DFT results

PBEsol gives MgCdAsO4F (C2/c) a mean electronic dielectric constant ε_∞ of 3.479 and an isotropically averaged refractive index n(λ → ∞) of 1.865.
N12-SX predicts that Zn3Mg3S2Te3Se (Cm) has a computed direct gap E_g,dir of 2.585 eV.
mBEEF gives CuZrSi2 (P4/nmm) (cell parameters taken from ZrCuGe2) a DOS within ~0.2 eV of E_F of 0.409 states/eV per atom.
BEEF-vdW gives AgPdMg2 (Fm-3m) a DOS within ~0.2 eV of E_F of 0.340 states/eV per atom and an average Fermi velocity of 11.01 10⁵ m/s.